Compound	System	Functional	Remark	Result
clean (10-10)-oriented GaN surface	surface Ga atom (bonded to 4 N, and to Al of the adsorbate; 1.2 Å below the adsorbate-free surface's top heavy atom) beside intact adsorbed AlCl3, adsorbed at a surface density of 1.01 × 10¹⁴ per cm²	r2SCAN ΔSCF on r2SCAN+rVV10 geometries	its lab check passed, but had no case like this; at best metastable, as a reacted form is lower	ΔE_B(Ga 2p3/2) relative to the substrate line 0.22 eV; ΔBE_initial(Ga 2p3/2) vs. substrate peak 0.28 eV; relaxation contribution to the Ga 2p3/2 chemical shift with respect to the substrate peak -0.06 eV
amorphous-phase InGaZnO4	H on metal at interstitial H (charge -1)	DFT (r2SCAN)	such values missed their lab check, which had only other elements; a learned potential made the glass; some sites aren't minima in HSE06; some sites include a lasting rearrangement of the glass; most sites probably have a lower form	average absolute value of C_Q(²H) across 66 sites 0.062 MHz; ²H nuclear quadrupole coupling constant C_Q (absolute value, minimum over 66 sites) 0.024 MHz; largest absolute ²H quadrupole coupling constant C_Q among 66 sites 0.105 MHz; site-to-site variation in the absolute ²H quadrupole coupling constant C_Q (1σ, 66 sites) 0.017 MHz; mean abs(C_Q) of ²H over 16 sites coordinated by 1 Ga and 1 Zn 0.066 MHz